{"formula": "free-standing (112) slab of tetragonal (P42/nmc) HfO2 with 8 cation layers", "case": "indexed in a 3.6 × 3.6 × 5.2 Å basis, double-sided HF adsorption, 1 per side per 36 Å² cell", "xc": "r2SCAN+rVV10", "remark": "not checked against measurements; it may have no barrier to the lower form; sensitive to the arrangement of H; only metastable; the k-mesh can miss a band edge", "ionization energy averaged over both surfaces [eV]": 8.34, "electron affinity averaged over both surfaces [eV]": 3.49, "theoretical band gap (counting any surface states) [eV]": 4.85}
{"formula": "freestanding (-101)-oriented monoclinic ZrO2 (P21/c) thin film with a thickness of 8 cation layers", "case": "clean surface, 1×2 supercell", "xc": "one-shot HSE06 on r2SCAN+rVV10 orbitals and geometries", "remark": "this method missed its lab check; the k-mesh can miss a band edge", "IP (bulk VBM, average of both sides) [eV]": 7.41}
{"formula": "freestanding (-111)-oriented monoclinic Hf0.5Zr0.5O2 (P21/c) thin film with a thickness of 5 cation layers", "case": "alternating Hf/Zr planes, under +1.5% in-plane biaxial strain, no adsorbates", "xc": "r2SCAN+rVV10", "remark": "not checked against measurements; the k-mesh can miss a band edge", "ionization energy averaged over both surfaces [eV]": 6.77, "electron affinity averaged over both surfaces [eV]": 2.76, "theoretical band gap (counting any surface states) [eV]": 4.01}